The band of the Hf-O stretch of OH bonded to Hf (mixed with the bend of OH bonded to Hf; the 3rd highest in wavenumber of 3 such; 2 modes per cell) at the reacting site before the step Hf-O-H* + ZnEt2 → Hf-O-ZnEt* + C2H6 (earlier: HfCl4 binds at O-H and loses Cl as HCl, then H2O replaces the grafted group's Cl with OH, releasing HCl (three times)) on alpha-cristobalite SiO2 (101) surface carrying 4.9 × 10¹⁴ single silanols/cm² (1.6 nm² cell) was studied in rev-vdW-DF2, where its average interatomic distance in the bonds that stretch equals 2.028 angstrom.